Computed values

| Crystal | Symmetry | Case | Method | Remark | Result |
|---|---|---|---|---|---|
| isolated Ir atom on free-standing monolayer h-BN with a tetravacancy (one N and its 3 neighbours removed) whose 6 rim sites are occupied by O | - | at the saddle point for penetration through the sheet | r2SCAN+rVV10 | - | magnitude of z relative to the sheet midplane 0.13 Å; QB(Ir) 0.04 e; Hirshfeld magnetic moment of Ir 0.98 μ_B; total spin magnetic moment 1 μ_B; shortest Ir-O distance 2.25 Å; E_def(sheet) 0.16 eV |
| symmetric Σ33 [1-10] (118) tilt GB of fcc-Al | - | - | RPBE | not checked against measurements | separation energy 1.31 J/m^2 |
| bare W(110) | - | C atom (bonded to H and 2 C) of intact adsorbed RuCp2, coverage 0.88 per nm² | r2SCAN on r2SCAN+rVV10 geometries | partly dissociated, with a bond stretched by over 18% | Bader atomic charge q(C) in the electronic ground state -0.19 e; q_Bader(C) with the core hole (hole charge included) -1.21 e; number of electrons gained by the adsorbate on core-hole formation from Bader analysis, which overestimates the charge transfer 0.83 |
| gaseous W(CO)3 | - | name: tricarbonyltungsten | ωB97M-V without VV10//ωB97X-D3(BJ) | not checked against measurements | isotropic static electronic polarizability 13.5 Å³ |
| SiCl4/InP(110), clean surface | - | molecular adsorption, coverage 0.68 nm⁻² | r2SCAN+rVV10 | this method missed its lab check; at best metastable, as a reacted form is lower in r2SCAN+rVV10 | binding energy to the surface (negative if bound) -0.53 eV |
| isolated neutral Cd–Sb atom pair | - | lowest state found, head-on (180° c.m. scattering), c.m. energies | scalar-relativistic PBE0 | not checked against measurements | r_min(E = 1000 eV) 0.724 Å; r_min(E = 3000 eV) 0.524 Å |
| (-111) surface of hydroxylated monoclinic HfO2, 2.3 bridging and 2.3 terminal OH/nm² | - | etch step *Hf + *OH + HBr(g) → *Hf-Br + H2O(g) (HBr turning OH into H2O), surface unit cell of 1.31 nm² | ωB97M-V//r2SCAN+rVV10 | not checked against measurements; no saddle was found; the barrier from the intact adsorbed state is unknown | overall energy barrier, desorption included (largest energy rise from any state to any later state) 1.19 eV |
| TiAl3 | I4/mmm, no. 139 | Zr solute, chemical potentials bounded by the elemental phases or spontaneous vacancy formation, competing compounds not considered | r²SCAN | this method missed its lab check; this route is in doubt | equilibrium activation energy for diffusion by the Al vacancy mechanism, relative to its most stable site (Ti-rich limit) 3.05 eV; Q (V_Al mechanism, equilibrium, Al-rich, from the most stable site) 5.96 eV |
| gaseous SeClI | - | - | PBE0-D3(BJ) | - | molecular dipole moment 0.91 D; energy of the highest occupied molecular orbital -6.79 eV; calculated E_gap (HOMO-LUMO) 3.69 eV; zero-point vibrational energy (ZPVE) 4.7 kJ/mol; standard molar entropy at 298 K 319 J/(mol K); harmonic frequency of the strongest IR band 415 cm-1 |
| CoSi2 | Fm-3m, no. 225 | vacancy-mediated Ag diffusion, substitutional on the Si site, paired with V_Si | PBEsol on r2SCAN geometries | not checked against measurements; a structure wasn't relaxed in its final electronic state; the host rearranges differently round the pair and the lone vacancy | solute–vacancy binding enthalpy at 0 K (positive when the pair is bound) 0.94 eV |
| low-density non-crystalline InGaZnO4 (mass density 4.75 g/cm³) | - | O atom (bonded to 2 In, 1 Ga and 1 Zn at 1.87 to 2.22 Å), melt-quench model no. 4, without defects | r²SCAN | such values missed their lab check; a learned potential made the glass | NQCC C_Q for ¹⁷O -2.27 MHz; η (EFG) 0.27 |
| one Mn atom on free-standing graphene with a single C vacancy, at 6% biaxial tension | - | - | RPBE on r2SCAN+rVV10 geometries | the same calculation in r2SCAN+rVV10 missed its lab check | depth of the deepest binding site below the free-atom energy (positive if bound) 6.68 eV; energy of the transition state for crossing the sheet, with the free atom as zero -5.74 eV; most favourable site energy, adatom on the perfect sheet taken as zero -6.48 eV; energy difference between the penetration transition state and an adatom on the pristine sheet, positive if the transition state is higher -5.54 eV |
| Si | - | substitutional Y dopant (Y_Si), charge +1, atom: Si with 4 Si at 2.35 to 2.38 Å, 3.7 Å from the defect | PBEsol ΔSCF on r2SCAN geometries | such values missed their lab check; one k-point can split like atoms by about 0.3 eV; the frozen core may make Si's shifts 10 to 20% too large | Si 2p core-level shift (CLS) referenced to the ideal bulk crystal 0.50 eV |
| cation-deficient wurtzite Al0.75Sc0.25N with 2.08% of cation sites vacant to compensate Hf on 6.25% of cation sites | - | (0001) film, -3% epitaxial strain, one Al32Sc12Hf3N48 SQS supercell | GGA-PBEsol | the same calculation in r2SCAN+rVV10 missed its lab check | kt² 11.4 % |
| the gas-phase reaction AlHF2 → AlHF + F | - | - | a collision-limit estimate on ωB97M-V//PBE0-D3(BJ) | not checked against measurements | upper-limit estimate of log10(k∞ / s⁻¹) at T = 200 °C -55.5; upper-limit estimate of log10(k∞ / s⁻¹) at T = 300 °C -42.8; upper-limit estimate of log10(k∞ / s⁻¹) at T = 400 °C -33.9 |
| SiF2N(CH3)2(ads) → SiFN(CH3)2(ads) + F(ads) on hexagonal MoSi2(10-11) (Si termination) | - | - | RPBE//rev-vdW-DF2 | not checked against measurements | reaction energy relative to isolated adsorbed species, without coadsorbate interactions 0.10 eV |